Formula, Symmetry, Case, Theory, Moment within spheres of topmost atoms (Fe) [μB]
delafossite CuFeO2, R-3m, "(11-20) surface, ending in CuFeO2 over CuFeO2", r2SCAN+U, 3.69